Simulation summary

Calculations on Ge2Sb2Se5 (space group Cm) with r2SCAN yield a shortest Sb–X distance (X in the first shell) of 2.617 Å and a distance from Sb to its farthest first-shell neighbor of 3.219 Å.